First-principles data

At the r2SCAN meta-GGA level, ordered K₁.₅Rb₀.₅CdCl₂Br₂ (Amm2) (remark: doubtful: the cell and its end members may not have kept one structure) shows a Rb₂CdCl₂Br₂–K₂CdCl₂Br₂ mixing energy (I4/mmm endmembers as reference) of 0.838 meV per atom.